Calculated properties

## short-circuited W(110)/Hf0.5Zr0.5O2(001)/W(110) capacitor with a polar Pca2_1 film, 8 cation planes thick, ordered alloy, bcc W strained to fit the film, single domain, polarization counted from cubic fluorite, with Ga in place of all the outermost cations and 1/2 O removed for each outermost cation at its top interface
RPBE on r²SCAN+rVV10 geometries results
remark: not checked against measurements; an interface reacted; such voltages were far off in lab checks, mostly with the wrong sign
internal bias voltage at zero displacement field (top minus bottom electron barrier height): 0.61 V

## near-surface F out-diffusion in Cu(100), 1.7 F·nm⁻², most stable 2.15–4.3 Å subsurface site → most stable surface site
r²SCAN+rVV10 + harmonic transition-state theory on rescaled rev-vdW-DF2 geometries and vibrations results
remark: not checked against measurements; a lower route may have been missed; the saddle leads to a state with a displaced host atom
decadic logarithm of the 200 °C rate coefficient in s⁻¹: 12.6
decadic logarithm of the 300 °C rate coefficient in s⁻¹: 12.7
decadic logarithm of the 400 °C rate coefficient in s⁻¹: 12.8